First-principles data

Q: What does r²SCAN+rVV10 give for silicon dangling bond with two Si neighbors and one O neighbor, near the interface between Si(001) and HfO2 (0.6 Å into the Si from interface 2, the lower (001) face of Si against HfO2, total charge 0, reaction: Si-H + H′2 → Si-H′ + HH′) (remark: one path at one site in one model; the reactants have a lower arrangement; the products have a lower arrangement; the same calculation in HSE06 missed its lab check)?
A: The EFS − EIS is 0.33 eV.

Q: What does HSE give for wurtzite Al0.75Sc0.25N alloyed with Ca and Si at 4.17% and 4.17% of the cation sites, respectively (stress-free, Al32Sc12Si2Ca2N48 SQS supercell, one configuration, monodomain) (remark: the same calculation in r2SCAN+rVV10 missed its lab check)?
A: The piezoelectric charge constant d33 is 14.7 pm/V, the piezoelectric charge constant d31 is -5.5 pm/V, the piezoelectric charge constant d15 is -3.0 pm/V and the d33,f of a substrate-clamped film along the c axis is 8.97 pm/V.